First-principles data

BaSnO₂S (P4/mmm), at p = 10 GPa; PBE; lattice constant a: 4.165 Å; lattice constant c: 4.855 Å; density: 6.311 g/cm³; mean distance to the nearest neighbour: 2.324 Å
Co3Al5 (Pm), +1% biaxial strain in the (001) plane; PBEsol; lattice constant a: 4.316 Å; lattice constant b: 2.791 Å; lattice constant c: 8.723 Å; density: 5.080 g/cm³; mean distance to the nearest neighbour: 2.422 Å; shortest distance from Al to its first shell of neighbours: 2.358 Å
RuNb4 (I4/mmm), at 3 GPa; PBE; lattice constant a: 2.826 Å; lattice constant c: 21.63 Å; density: 9.085 g/cm³; mean distance to the nearest neighbour: 2.771 Å; mean distance from the Nb site to its 12 nearest neighbours: 2.945 Å
ordered Ta₀.₂Nb₀.₈N (Cm), under uniaxial strain of -2% in the [001] direction; r2SCAN; lattice constant a: 7.727 Å; lattice constant b: 2.963 Å; lattice constant c: 9.836 Å; density: 9.635 g/cm³; mean distance to the nearest neighbour: 2.190 Å; shortest distance from N to its first shell of neighbours: 2.178 Å
ordered Na₀.₅Li₀.₅C (C2/c); PBE; lattice constant a: 6.440 Å; lattice constant b: 6.197 Å; lattice constant c: 6.121 Å; density: 1.487 g/cm³; mean distance to the nearest neighbour: 1.820 Å; β of the conventional cell: 99.34 °
NaAu2 (Fd-3m), at 5 GPa; PBEsol; lattice constant a: 7.711 Å; density: 12.08 g/cm³; mean distance to the nearest neighbour: 2.883 Å; shortest distance from Au to its first shell of neighbours: 2.726 Å; longest distance from Au to its first shell of neighbours: 2.726 Å; change in volume: -4.877 %; vs experimental value: NaAu2 (Cu2Mg type (C15), Fd-3m) at ambient pressure: a = 7.81 Å
Ho8Gd4Co5Bi (Immm); PBE+U; lattice constant a: 9.448 Å; lattice constant b: 9.453 Å; lattice constant c: 9.944 Å
Mg₂Co₅GeC₂ (P4/mbm); PBE; lattice constant a: 8.657 Å; lattice constant c: 2.815 Å
Al₅GaAs₆ (P31m); PBE; lattice constant a: 7.003 Å; lattice constant c: 6.648 Å; density: 3.848 g/cm³; mean distance to the nearest neighbour: 2.478 Å
ordered Ga₀.₈In₀.₂N (R3̄m), +1% biaxial strain parallel to (0001); PBEsol; lattice constant a: 3.075 Å; lattice constant c: 37.29 Å; density: 7.565 g/cm³; mean distance to the nearest neighbour: 2.151 Å; shortest distance from N to its first shell of neighbours: 2.126 Å; longest distance from N to its first shell of neighbours: 2.278 Å
Al₂B₃N₄As (Cm), at p = 4.5 GPa; rev-vdW-DF2; lattice constant a: 21.81 Å; lattice constant b: 2.910 Å; lattice constant c: 3.421 Å; density: 3.325 g/cm³; mean distance to the nearest neighbour: 1.549 Å; mean distance from the As site to its 2 nearest neighbours: 1.907 Å
ZrSnTe₄ (P2/m), under uniaxial strain of +1% in the [001] direction; PBE+D3(BJ); lattice constant a: 6.313 Å; lattice constant b: 3.914 Å; lattice constant c: 7.424 Å; density: 6.521 g/cm³; mean distance to the nearest neighbour: 2.906 Å; shortest distance from Te to its first shell of neighbours: 2.889 Å